Computed values

r2SCAN+U predicts that NaCe2TaO6 [P21/c] has a valence-band hole effective mass at an angle of 7° to c of 48 m_0. r2SCAN+rVV10 predicts that Cs2ClF [R-3m] has a hole effective mass in the ab plane of 6.7 m_0 and a hole effective mass along the c axis of 22 m_0. r2SCAN meta-GGA gives SrZnOS [P63mc] a hole effective mass in the ab plane of 1.5 m_0 and a hole effective mass along the c axis of 1.4 m_0. r2SCAN+U predicts that AgNi2IO6 [R3] has a hole effective mass in the ab plane of 6.6 m_0 and a hole effective mass along the c axis of 11 m_0. r2SCAN+U predicts that Sm3Ti3O8Se2 [P21/m] has an effective mass of holes in the a direction of 5.7 m_0. r2SCAN+rVV10 gives Sr3P2S8 [R-3c] a hole effective mass in the ab plane of 3.3 m_0 and a hole effective mass along the c axis of 5.8 m_0. r2SCAN meta-GGA gives lithium calcium lanthanum sulfide (LiCaLaS3) [Pnma] a hole effective mass along the c axis of 0.71 m_0, an effective mass of holes in the a direction of 0.99 m_0 and an effective mass of holes in the b direction of 3.0 m_0. r2SCAN+U+rVV10 predicts that V(SO4)2 [C2/m] has an effective hole mass 27° away from the [10−1] direction of 13 m_0, an effective hole mass 10° away from the [101] direction of 27 m_0 and an effective mass of holes in the b direction of 45 m_0. r2SCAN+rVV10 predicts that cesium potassium zinc antimonide (Cs2K2ZnSb2) [R-3m] has a hole effective mass in the ab plane of 2.0 m_0 and a hole effective mass along the c axis of 1.2 m_0. r2SCAN+U+rVV10 predicts that LiMnBr3 [P21/m] has an effective hole mass 7° away from the [101] direction of 1.3 m_0, an effective mass of holes in the b direction of 3.0 m_0 and an effective hole mass 25° away from the [10−1] direction of 7.1 m_0. r2SCAN+rVV10 predicts that Cs6H3Br2Cl [C2/m] has an effective mass of holes in the b direction of 10 m_0, a mh* (15° from c*) of 13 m_0 and an effective mass of holes at 15° to the a-axis of 26 m_0. r2SCAN meta-GGA predicts that BaSr2GaO4F [I4/mcm] has a hole effective mass in the ab plane of 4.1 m_0 and a hole effective mass along the c axis of 2.0 m_0. r2SCAN+rVV10 gives cesium zinc sulfide (Cs6ZnS4) [P63mc] a hole effective mass in the ab plane of 3.3 m_0 and a hole effective mass along the c axis of 2.6 m_0. r2SCAN meta-GGA predicts that Ac(OH)S [P3m1] has a hole effective mass in the ab plane of 1.1 m_0 and a hole effective mass along the c axis of 1.1 m_0. r2SCAN+rVV10 predicts that P2S7 [P-1] has an effective mass of holes in the b direction of 0.87 m_0, a mh* (14° from c*) of 5.6 m_0 and a hole effective mass at 14 degrees from the direction perpendicular to the bc plane of 10 m_0. r2SCAN+rVV10 predicts that C3H3CsN2O3S [P21/c] has an effective mass of holes in the b direction of 35 m_0.